Within r²SCAN+rVV10, SiMe3Cl adsorbed on bare GaN(10-10) (coverage 1.01 per nm², intact) (remark: at best metastable, as a reacted form is lower in r2SCAN+rVV10) is found to have a shortest bond from adsorbate Cl to surface Ga of 2.52 Å, a largest change in Si-Cl bond length on adsorption of 0.074 Å and a largest change in Si-C bond length on adsorption of -0.012 Å.

adsorption structure of Cl₂ on bare, non-hydroxylated β-Ga₂O₃(010) (coverage 0.73 per nm², intact) was studied in r²SCAN+rVV10 (remark: the surface is metastable, as it has a lower form; at best metastable, as a reacted form is lower in r2SCAN+rVV10), where its shortest bond from adsorbate Cl to surface Ga equals 2.46 Å and its largest change in Cl-Cl bond length on adsorption equals 0.108 Å.